Compound; Symmetry; Method; Calculated band gap [eV]
Be2Co; I4/mmm; r2SCAN meta-GGA; 0.0